Computed values

crystal & symmetry & system & functional & work function [eV] \\
\hline
Fe2Pt3Al(001) slab & P2_1/m & - & DFT-r2SCAN & 4.84 \\
La3Mg3Ni2Zn(10-11) slab & P-62m & spin-restricted & DFT-PBEsol & 3.16 \\